| compound | symmetry | theory | remark | result |
|---|---|---|---|---|
| Eu-Lu-Pd compound EuLuPd2 | P4/mmm, no. 123 | r²SCAN | - | color coordinate L* 81; a* value -5; CIELAB b* 16; C* (CIELAB color) 16 |
| MgMnO5P | Cc, no. 9 | r²SCAN+U | - | maximum local spin magnetic moment μ_spin within a sphere 3.30 μB; relative energy of the lowest-lying non-altermagnetic spin structure (lowest altermagnet taken as zero) -15 meV per magnetic atom |
| scandium manganese rhodium silicide ScMnRhSi2 | I-4m2, no. 119 | r²SCAN | - | resistivity × MFP, worst axis 31.4 ×10⁻¹⁶ Ω m² |
| Sr-Ir-Zn compound Sr3Ir2Zn4 | C2/m, no. 12 | r²SCAN | - | ħω_p 3.11 eV; square root of the mean-square Fermi velocity 4.45 ×10⁵ m/s; ρ_0λ product 24.0 ×10⁻¹⁶ Ω m²; ħω_p,min 2.53 eV; maximum plasma energy ħω_p 3.58 eV; best-axis ρλ 18.7 ×10⁻¹⁶ Ω m² |
| Sc-Ti-Pd-Pt compound ScTiPdPt | F-43m, no. 216 | r²SCAN | - | n(Pt 5d) per atom summed over filled states 8.9; platinum 5d band centre (filled states only, Fermi level at zero) -4.17 eV |
| barium gallium germanide Ba2Ga5Ge3 | P-4m2, no. 115 | r²SCAN | - | volume-normalized absorption cross section of a small nanosphere in water (400–700 nm) 11 μm²/μm³; volume-normalized absorption cross section of a small nanosphere in water (700–1350 nm) 3.6 μm²/μm³ |
| manganese aluminium boride (Mn2AlB2) | P4/mbm, no. 127 | r²SCAN | - | Al quadrupolar coupling constant C_Q (absolute value) 0.245 MHz; highest ν_NQR(Al) 0.074 MHz; electric field gradient V_zz at B -0.10 ×10²¹ V/m²; quadrupole asymmetry parameter for boron 0.99; B quadrupolar coupling constant C_Q (absolute value) 0.095 MHz; highest ν_NQR(B) 0.055 MHz |
| Mg-Hf-Zr compound Mg14HfZr | Pm, no. 6 | r²SCAN | - | second-order elastic constant C11 102 GPa; second-order elastic constant C12 19.0 GPa; second-order elastic constant C13 17.0 GPa; second-order elastic constant C22 96.1 GPa; second-order elastic constant C23 26.3 GPa; second-order elastic constant C33 96.3 GPa |
| barium silver oxide BaAg2O2 | I41/amd, no. 141 | r²SCAN | - | E above hull 17 meV/atom; cohesive energy (E_coh) 3.97 eV/atom; volumetric mass density 6.90 g/cm³ |
| HfVCo | Amm2 | r²SCAN | - | Hf 5d projected DOS at the Fermi level (states/eV per Hf atom) 0.49; V 3d projected DOS at the Fermi level (states/eV per V atom) 0.81; Co 3d projected DOS at the Fermi level (states/eV per Co atom) 0.60 |
| RhPdP | Pnma | r²SCAN | - | first-neighbor distance r(Rh–P) 2.27 Å; first-neighbor distance r(Pd–P) 2.39 Å |
| NaLi2CoF6 | P1 | r²SCAN+U | - | average cobalt spin moment with its induced spin polarisation included 4 μB |
| Fe-Ni compound FeNi7 | Fm-3m, no. 225 | r²SCAN | metallic, and in good metals electrons carry most of the heat | carrier thermal conductivity LσT at room temperature calculated with PBEsol 370 W/m·K; B/G 2.08; v_l 6.23 km/s; transverse elastic wave velocity v_t 3.37 km/s; Debye-averaged speed of sound 3.77 km/s; Debye temperature 509 K; minimum lattice contribution to the thermal conductivity 1.5 W/m·K |
| strontium iron platinum oxide Sr3Fe2PtO9 | P-3m1, no. 164 | r²SCAN+U | - | Sr 4d projected DOS at the Fermi level (states/eV per Sr atom) 0.053; Fe 3d projected DOS at the Fermi level (states/eV per Fe atom) 0.12; Pt 5d projected DOS at the Fermi level (states/eV per Pt atom) 1.60; O 2p projected DOS at the Fermi level (states/eV per O atom) 0.36 |
| (C6H12N10)Cl2 | P-1, no. 2 | r²SCAN+rVV10 | - | calculated smallest direct gap 2.38 eV |
| Ca2RuIrO6 | C2/m | r²SCAN | - | first-neighbor distance r(Ru–O) 1.95 Å; first-neighbor distance r(Ir–O) 1.97 Å; first-neighbor distance r(Ca–O) 2.34 Å |